An Al atom (bonded to 4 O at 1.80 to 1.89 Å; 5.8 Å into the amorphous Al2O3 from the interface) in a stack of Al2O3/Si(001) was studied in PBEsol ΔSCF on HSE06 geometries (remark: atoms' shifts narrowly missed their lab check; one small model of the interface; the frozen core made Al's shifts 12% off in test molecules), where its Al 2p core-electron binding energy shift (ΔCEBE), with the a-Al2O3 interior average set to zero equals 0.59 eV, its Al 2p XPS shift (initial-state part, referenced to the average peak position inside the amorphous Al2O3 film) equals 0.67 eV and its final-state contribution to the Al 2p core-level shift relative to the mean line inside the amorphous Al2O3 equals -0.08 eV.
gaseous SiF(OH) (name: fluoro(hydroxo)silicon) was studied in binary-encounter-Bethe (BEB) theory on Hartree-Fock orbitals with an ωB97M-V threshold (remark: not checked against measurements), where its total electron impact ionisation cross-section at 100 eV equals 5.32 Å², its total electron impact ionisation cross-section at 200 eV equals 4.49 Å², its total electron impact ionisation cross-section at 500 eV equals 2.79 Å² and its total electron impact ionisation cross-section at 1000 eV equals 1.73 Å².